Calculated properties

r²SCAN predicts that Zn₂SrRb₂Se₃S (#8) has a hole mass (harmonic mean over directions) of 0.836 m_e and an energy of mixing from Rb2SrZn2S4 and Rb2SrZn2Se4 in the C2/m structure of 9.602 meV/atom.
HSE06+D3(BJ) predicts that a vanadium atom occupying a Hf lattice site (site 1 of 2) in TaHf₂TiSe₈ (#10) (substituted fraction x = 1/4) has a net spin moment of the cell of 1.454 μB and a largest spin moment on one atom of 1.860 μB.
optB88-vdW gives a neutral V_Pt center in Ni₂PtMo (#139) (32-site supercell) a density of states within about 0.4 eV of the Fermi level of 0.918 states/eV per atom.
SevenNet-l3i5 (machine-learned potential) gives CrBO₄ (#82) an elastic constant C44 of 3.39 GPa, a Poisson's ratio (Hill average) of 0.318, a longitudinal speed of sound in a polycrystal of 4.031 km/s, a transverse speed of sound in a polycrystal of 2.084 km/s and an elastic Debye temperature of 293.6 K.